Calculated properties

Au3CuAg4Sb4 (I-42m) | hybrid DFT (HSE06) | formation energy 0.0 eV per atom
Cu3AgIn (Cm), at 5 GPa | DFT (PBEsol) (remark: without LO-TO splitting) | highest Γ-point phonon frequency 217 cm⁻¹
CuAg2Mo2 (I4mm), at p = 4 GPa | DFT (r2SCAN) | density of states within about 0.2 eV of the Fermi energy 0.634 states/eV per atom
In2Ga2AlP5 (I-4m2) | PET-OMAD-S (machine-learned potential) (remark: without LO-TO splitting) | highest Γ-point phonon frequency 429 cm⁻¹
In6AlP5As2 (R3m) | DFT (r2SCAN) | volume per atom 26 A^3/atom
Cd2PtAg (P4/mmm), on the lattice of Mg2PtAg | DFT (r2SCAN) | ⟨dNN⟩ 2.781 Å | mean distance between the cadmium site and the 14 closest atoms 2.965 Å
LaMgAg2In2 (P-3m1) | HISS | lowest q = 0 optical phonon frequency ν_opt (minus sign if imaginary) 46.29 cm⁻¹
SiSn (R-3m), uniaxial [0001] strain of +1%, laterally clamped | DFT (LDA) | density of states within about 0.2 eV of the Fermi energy 0.232 states/eV per atom | average electron speed at the Fermi level 4.737 10⁵ m/s
Ga2Zn (Fm-3m) | DFT (r2SCAN) | mass density 6.322 g/cm3 | ⟨dNN⟩ 2.595 Å | lattice constant a 5.993 Å | mean distance between the gallium site and the 4 closest atoms 2.595 Å
PtCs2F4Cl2 (I4/mmm), -1% axial strain in the [001] direction | DFT (r2SCAN) | computed E_gap 2.3 eV
RuLaBa2O6 (R-3), uniaxial [0001] strain of +2%, laterally clamped | hybrid DFT (HSE06) (remark: not the ground state) | computed E_gap 2.3 eV
Al4MgCa (F-43m) | DFT (PBEsol) | volume per atom 20 A^3/atom